Within DFT (r2SCAN), La2ReO5 in C2/m is found to have a net magnetic moment μ of 0.00 Bohr magnetons per atom.
Within r2SCAN+rVV10, Rb2Mn3Se4 in Ibam is found to have a calculated min. direct gap of 2.26 eV.
Cs3Ca3H2Br7 in P4/mmm was studied in r2SCAN+rVV10, where its crystal density equals 3.73 g/cm3, its formation energy with respect to competing phases equals 39 meV/atom and its cohesive energy per atom equals 3.48 eV atom⁻¹.
Within r2SCAN+rVV10, BaSr3SbI5 in P2/m is found to have a first-stage gravimetric iodine release capacity of 21.9 %.
LiUSe2 in R-3m was studied in hybrid DFT (HSE06), where its maximum on-site magnetic moment equals 2.70 μB, its spontaneous magnetization equals 0.35 T and its energy of the lowest non-ferromagnetic order relative to the ferromagnetic state equals -1 meV per magnetic atom.
LiAuF4 in P42/m was studied in DD-r2SCANH with spin-orbit coupling, where its bandgap difference (lowest direct − fundamental, DD-r2SCANH) equals 0.01 eV.
Ba2EuWO6 in Fm-3m was studied in DFT (r2SCAN), where its calculated bandgap energy equals 0.00 eV.
MnPd2O4 in I41/amd was studied in r2SCAN+U, where its net magnetic moment μ equals 0.43 Bohr magnetons per atom.
La2Hf4O11 in Cm (gap: HSE06, wavelength: 589, thickness: 500) was studied in an independent-particle absorption spectrum (r2SCAN, shifted to HSE06's gap), where its Abbe value equals 46.6.
KPtSb in P-6m2 was studied in DFT (r2SCAN), where its formation energy from the elements equals -0.47 eV atom⁻¹.
Within DFT (r2SCAN), TaReTe in F-43m is found to have a formation energy from the elements of 0.11 eV atom⁻¹.
MgZr2Zn6 in P6/mmm was studied in DFT (PBE), where its formation energy from the elements equals -0.24 eV atom⁻¹.
Rb5I3BrCl in Imm2 was studied in hybrid DFT (HSE06), where its calculated min. direct gap equals 4.87 eV.
Rb2LiTlF6 in Fm-3m was studied in PBE0, where its calculated bandgap energy equals 6.33 eV.
MgMnO(BO3) in P21/c was studied in r2SCAN+U+rVV10, where its average volume per atom equals 9.6 A^3/atom.
Within r2SCAN+U, Ba14Mn14WO31 in F23 (remark: the magnetic order is undecided) is found to have a maximum on-site magnetic moment of 4.02 μB, a spontaneous magnetization of 0.10 T and an energy of the lowest non-ferromagnetic order relative to the ferromagnetic state of -78 meV per magnetic atom.